gas-phase protolysis Pt(MeCp)(CH3)3 + HCOOH → Pt(HCOO)(CH3)3 + MeCpH, MeCpH: 1-methylcyclopentadiene / ωB97X-D3(BJ) / Pt-C distance (reacting bond in the first reactant) 2.31 Å / Pt-C Mayer bond order (reacting bond in the first reactant) 1.36 / Hirshfeld charge on the Pt in the first reactant 0.49 e / H-O distance (reacting bond in the second reactant) 0.97 Å / H-O Mayer bond order (reacting bond in the second reactant) 0.95
gas-phase ligand exchange Pt(MeCp)(CH3)3 + AlH(CH3)2 → PtH(MeCp)(CH3)2 + Al(CH3)3 / ωB97X-D3(BJ) / Pt-C distance (reacting bond in the first reactant) 2.05 Å / Pt-C Mayer bond order (reacting bond in the first reactant) 0.95 / Hirshfeld charge on the Pt in the first reactant 0.49 e / Al-H distance (reacting bond in the second reactant) 1.59 Å / Al-H Mayer bond order (reacting bond in the second reactant) 0.94 / Hirshfeld charge on the Al in the second reactant 0.55 e
gas-phase silyl group transfer between Pt(CH3)2(CO)2 and SiH4 producing Pt(SiH3)(CH3)(CO)2 and CH4 / ωB97X-D3(BJ) / Pt-C distance (reacting bond in the first reactant) 2.09 Å / Pt-C Mayer bond order (reacting bond in the first reactant) 0.88 / Hirshfeld charge on the Pt in the first reactant 0.27 e / H-Si distance (reacting bond in the second reactant) 1.48 Å / H-Si Mayer bond order (reacting bond in the second reactant) 0.96
product complex of the gas-phase silylation Pt(CH3)3Cp + SiH4 → Pt(SiH3)(CH3)3 + CpH, singlet / ωB97X-D3(BJ) / Pt-C distance (bond that the reaction breaks) 2.31 Å / Pt-C Mayer bond order (bond that the reaction breaks) 0.77 / H-Si distance (bond that the reaction breaks) 4.48 Å / H-Si Mayer bond order (bond that the reaction breaks) 0.00 / Pt-Si distance (bond that the reaction forms) 2.31 Å / Pt-Si Mayer bond order (bond that the reaction forms) 0.80
transition state for gas-phase ligand exchange between Pt(CH2CHCH2)2 and SiH2Cl2 to give Pt(CH2CHCH2)Cl and SiH2ClCH2CHCH2, singlet path, step 2 of 2 / ωB97X-D3(BJ) / Pt-C distance (bond that the reaction breaks) 2.21 Å / Pt-C Mayer bond order (bond that the reaction breaks) 0.43 / Si-Cl distance (bond that the reaction breaks) 3.51 Å / Si-Cl Mayer bond order (bond that the reaction breaks) 0.02 / Pt-Cl distance (bond that the reaction forms) 2.32 Å / Pt-Cl Mayer bond order (bond that the reaction forms) 0.81
gaseous Pt(CO)2⁻, doublet, anion of: dicarbonylplatinum / ωB97X-D3(BJ) / Pt-C distance (center to ligand) 1.885 Å / C-Pt-C angle 180 degrees
gas-phase ligand exchange Pt(MeCp)(CH3)3 + AlH3 → PtH(MeCp)(CH3)2 + AlH2(CH3) / ωB97X-D3(BJ) / Pt-C distance (reacting bond in the first reactant) 2.05 Å / Pt-C Mayer bond order (reacting bond in the first reactant) 0.95 / Hirshfeld charge on the Pt in the first reactant 0.49 e / Al-H distance (reacting bond in the second reactant) 1.59 Å / Al-H Mayer bond order (reacting bond in the second reactant) 0.95 / Hirshfeld charge on the Al in the second reactant 0.49 e
gas-phase protolysis Pt(CH3)3Cp + CH3OH → Pt(CH3O)(CH3)2Cp + CH4 / ωB97X-D3(BJ) / Pt-C distance (reacting bond in the first reactant) 2.05 Å / Pt-C Mayer bond order (reacting bond in the first reactant) 0.94 / Hirshfeld charge on the Pt in the first reactant 0.49 e / H-O distance (reacting bond in the second reactant) 0.96 Å / H-O Mayer bond order (reacting bond in the second reactant) 0.98
gas-phase protolysis Pt(CH3)2(cod) + HCl → Pt(CH3)(cod)Cl + CH4, cod: 1,5-cyclooctadiene / ωB97X-D3(BJ) / Pt-C distance (reacting bond in the first reactant) 2.06 Å / Pt-C Mayer bond order (reacting bond in the first reactant) 0.93 / Hirshfeld charge on the Pt in the first reactant 0.36 e / H-Cl distance (reacting bond in the second reactant) 1.28 Å / H-Cl Mayer bond order (reacting bond in the second reactant) 0.99